Computed values

LAK ΔSCF on r2SCAN geometries gives an O atom (of a hydroxyl; neighbours In at 2.15 Å (which has 6 O), In at 2.19 Å (5 O); H at 0.972 Å; 0.97 Å from the defect) at interstitial H (charge -1; as a hydroxyl; nearest metals In at 2.6 Å, In at 2.6 Å, In at 3.2 Å, Ga at 3.2 Å and In at 3.3 Å) in amorphous ternary oxide containing indium and gallium in a mole ratio of 3 to 1 (remark: a learned potential made the glass; it may ionize in a larger cell; metals trap two of the electrons, and in HSE06 such forms are almost never as stable as charge +1; without the cell's charged background, about 0.2 eV higher per unit of positive charge) an O 1s chemical shift in binding energy, referenced to the average of all O sites in the defect-free film of 1.03 eV.
TASK gives an O vacancy with added N near the interface of amorphous SiO2 on amorphous InGaZnO4 (0.3 Å into the amorphous SiO2 from interface 1) (remark: one site in one model; includes a wider rearrangement of the stack; the same calculation in HSE06 missed its lab check) a +3/+1 trap level above the valence band edge of amorphous InGaZnO₄ of 1.04 eV and a +1/-1 trap level above the valence band edge of amorphous InGaZnO₄ of 0.96 eV.
ωB97M-V//ωB97X-D3(BJ) predicts that the ionizing collision of an electron with a free ZrCl₄ molecule producing ZrCl₃ + Cl⁺ + 2e (remark: not checked against measurements) has a reaction threshold energy from thermochemistry at 0 K of 17.84 eV.
r²SCAN predicts that Be on the In site in bixbyite indium oxide (defect charge -1, In site with CN = 6, host d(In–O) = 2.13–2.23 Å) (remark: such values missed their lab check, which had only other elements) has an initial-state In 3d core-level shift (CLS) in binding energy vs. pristine bulk, mean over 2 atoms 3.2 Å from the defect centre of -0.23 eV, an initial-state In 3d core-level binding-energy shift relative to the perfect crystal (single atom 3.3 Å from the defect center, lower value of the 2 inequivalent sites at that distance) of -0.47 eV, an initial-state In 3d core-level binding energy shift relative to the pristine crystal for an atom 3.3 Å from the defect center (higher value of 2 inequivalent site types at that distance) of -0.15 eV, an initial-state In 3d core-level binding-energy shift relative to the perfect crystal (single atom 3.4 Å from the defect center, lower value of the 2 inequivalent sites at that distance) of -0.44 eV, an initial-state In 3d core-level binding energy shift relative to the pristine crystal for an atom 3.4 Å from the defect center (higher value of 2 inequivalent site types at that distance) of -0.23 eV and a ΔEB(In 3d) w.r.t. perfect bulk (initial-state approx., 1 atom, 3.5 Å from defect center) of -0.31 eV.
transition-state theory on optB88-vdW//r2SCAN+rVV10 gives the reaction CH3O3S* → CH3O2S* + O* at a full inhibitor layer of methanesulfonic acid (bound by MeSO3H → CH3SO3* + ½ H2; 5.4 per nm²) on bare (111) face of copper (slab cell with a surface area of 1.48 nm²) (remark: r2SCAN+rVV10 missed its lab check on layers' densities and losses; faster ways of decomposing weren't searched; other bonds change too; the initial surface has a lower form; the product can fall back, so it assumes a further step that takes 1 s; the products may lie far above their lowest places) a log10 of the net turnover frequency in s⁻¹ at 150 °C, neglecting competing reactions of -7.7, a log10 of the net turnover frequency in s⁻¹ at 250 °C, neglecting competing reactions of -6.2, a log10 of the net turnover frequency in s⁻¹ at 350 °C, neglecting competing reactions of -5.2 and a log10 of the net turnover frequency in s⁻¹ at 450 °C, neglecting competing reactions of -4.5.
r²SCAN predicts that a Hf atom (bonded to 5 O at 2.03 to 2.24 Å; 2.9 Å into the orthorhombic Hf0.5Zr0.5O2 from the electrode's outer plane that the polarization points away from) in a stack of Hf₀.₅Zr₀.₅O₂ (orthorhombic) between TiN(111) contacts (remark: one small model of the interface; the stack's own moments are left out) has a ground-state atoms-in-molecules (AIM) charge on Hf of 2.26 e and an electron gain on the core-hole atom in bands within about 1 eV of the Fermi level of 0.56.
r²SCAN gives the Σ11 (7 7 10)/(1 1 14)[1-10] asymmetric tilt grain boundary in bcc Ta (remark: not checked against measurements; a lower structure may exist; may depend on the cell's size) a separation energy per unit area with respect to the crystal's relaxed free surfaces of 4.38 J m-2.
r2SCAN+rVV10 gives wurtzite AlN with Ca on 8.33% of the cation sites and Zr on 8.33% of the cation sites (stress-free, one quasi-random Al40Ca4Zr4N48 cell, single domain) (remark: this method missed its lab check) a piezo coefficient d33 of 9.0 pm/V, a piezo coefficient d31 of -3.7 pm/V, a piezo coefficient d15 of -3.7 pm/V and a d33,f (clamped film, along c) of 6.02 pm/V.
HSE06 ΔSCF on r2SCAN+rVV10 geometries predicts that an O atom (in H2HfO2; bonded to H and Hf) of the adsorbed product of the step O-H* + O-Hf(OH)3* → (O)2Hf(OH)2* + H2O (earlier: HfCl4 binds at O-H and loses Cl as HCl, then H2O replaces the grafted group's Cl with OH, releasing HCl (three times)) on hydroxylated (1̄11) surface of monoclinic HfO₂ with 2.3 terminal and 2.3 bridging OH groups per nm² (coverage = 0.76/nm2) (remark: not checked against measurements; the product may have lower forms) has an O 1s chemical shift referenced to the oxygen atom bonded to 2 H in the free H₂O molecule of -2.74 eV.
optB88-vdW//rev-vdW-DF2 predicts that *CH₂NCH → *CHNCH + *H over Ir(111) (remark: the same calculation in rev-vdW-DF2 missed its lab check) has an activation energy from the adsorbed reactant of 0.86 eV.
r²SCAN gives an O atom (bonded to 2 In and 2 Zn; 2.85 Å from the defect) at interstitial H (charge -1; as H on metal; nearest metals Ga at 1.6 Å, Zn at 2.1 Å, In at 3.1 Å, Zn at 3.2 Å and In at 3.3 Å) in amorphous In-Ga-Zn oxide (In:Ga:Zn = 3:1:2) (remark: such values missed their lab check; a learned potential made the glass; usually not the lowest form at this charge; includes a lasting rearrangement of the glass) a NQCC C_Q for ¹⁷O of -2.13 MHz and an asymmetry ηQ of the quadrupole coupling tensor of 0.85.
r²SCAN gives a Ga atom (bonded to 4 O; 2.85 Å from the defect) at an O vacancy holding two H (charge +2; as one H on metal and a hydroxyl; the missing O was bonded to 2 Ga and 1 Zn; nearest metals Ga at 1.8 Å, Zn at 1.9 Å, Ga at 2.4 Å, In at 2.8 Å and Zn at 3.6 Å) in non-crystalline InGaZnO₄ formed by cooling at 270 kelvin per picosecond (remark: such values missed their lab check; a learned potential made the glass; includes a lasting rearrangement of the glass) a ⁷¹Ga quadrupole coupling C_Q (eQV_zz/h) of 14.7 MHz and an asymmetry ηQ of the quadrupole coupling tensor of 0.77.
rev-vdW-DF2 predicts that AlHMe2 adsorbed on bare Ru(0001) (coverage 0.99 per nm², reacted: split into AlCH4 (on Ru) and CH3 (on Ru), 1 Al-C bond opened) (remark: the same calculation in r2SCAN+rVV10 missed its lab check; counts from the monomer, though the vapour can be largely dimers; other products may be lower) has a reactive adsorption energy relative to the gas-phase molecule (negative = exothermic) of -3.40 eV.
transition-state theory on rev-vdW-DF2//r2SCAN+rVV10 gives MoCl5 adsorbed on a full inhibitor layer of 1,3-dimethylimidazol-2-ylidene (bound by IMe → C5H7N2* + ½ H2; 3.4 per nm²) on clean TiN (100) facet (slab cell with a surface area of 1.78 nm²) (remark: not checked against measurements; with estimated vibrations) an Arrhenius parameter Ea of molecular desorption at 400 °C of 3.68 eV, a log10[k_des,mol (s⁻¹)] at 250 °C of -16.2, a log10[k_des,mol (s⁻¹)] at 400 °C of -8.3 and a log10[k_des,mol (s⁻¹)] at 550 °C of -3.3.
r2SCAN-D4//ωB97X-D3(BJ) predicts that the gas-phase dissociative ionization e⁻ + TaF4(OSiMe3) → TaF3(OSiMe3) + F⁺ + 2 e⁻ (remark: not checked against measurements) has a reaction threshold energy from thermochemistry at 0 K of 23.73 eV.
CCSD(T)//ωB97X-D3(BJ) predicts that the gas-phase dissociative electron attachment e⁻ + MoOCl4 → MoOCl3⁻ + Cl (remark: not checked against measurements; some of this molecule's thresholds have a large triples correction) has a reaction threshold energy from thermochemistry at 0 K of -1.05 eV.